VASP (RPBE) gives Pt/Ir(111) at 300 °C and 10000 Pa a minimum energy change for swapping with a second-layer atom of 0.46 eV, an activation energy for O + H of 1.02 eV, an OH + H reaction barrier of 0.60 eV and a log10 of the time to clean the surface in seconds of -3.16.